r²SCAN with spin–orbit coupling gives p-type carriers in Li₂AlO(BO₃) in P2₁/c, #14 (remark: The holes are so heavy that they may hop rather than move in bands, which the calculation assumes) a (PF/τ)_max (300 K) of 11 ×10¹⁰ W/(m K² s), a (PF/τ)_max (600 K) of 9.7 ×10¹⁰ W/(m K² s) and a (PF/τ)_max (900 K) of 8.1 ×10¹⁰ W/(m K² s).